First-principles data

Sr2CuPdCl8 (Fmmm); revTPSS (remark: not the ground state; doubtful: it includes the strain energy of another functional's geometry); mixing enthalpy with respect to I4/mcm SrCuCl4 and I4/mcm SrPdCl4 -0.119 meV atom⁻¹